Simulation summary

wurtzite GaN in P6<sub>3</sub>mc, substitutional cadmium on the gallium site, charge 0, spin 1/2, about Cs symmetry, nucleus: Ga with 4 N at 1.93 to 1.94 Å, 1.94 Å from the atom with the most spin, mean of 2 alike
functional: HSE06 hybrid DFT
nuclear quadrupole coupling constant (NQCC) of gallium-69: 11.9 MHz
η<sub>Q</sub>: 0.27
local spin population from Voronoi analysis: -0.006 electrons
N<sub>s</sub>↑ − N<sub>s</sub>↓ in the atom's PAW sphere: -0.005 electrons
p-orbital spin population in the atom's PAW sphere: -0.009 electrons
atomic d spin population ρ<sub>d</sub> (PAW sphere): 0.009 electrons

beta-Ga2O3 in C2/m, Be on Ga's site next to Be on Ga's site, charge -1, spin 1/2, on the Ga site with 4 O at a mean 1.84 Å and the Ga site with 4 O at a mean 1.84 Å, about Cs symmetry, nucleus: Ga with 4 O at 1.83 to 1.87 Å, 3.45 Å from the atom with the most spin, mean of 2 alike
functional: HSE06 hybrid DFT
nuclear quadrupole coupling constant (NQCC) of gallium-69: 18.5 MHz
η<sub>Q</sub>: 0.54
local spin population from Voronoi analysis: -0.001 electrons
p-orbital spin population in the atom's PAW sphere: -0.001 electrons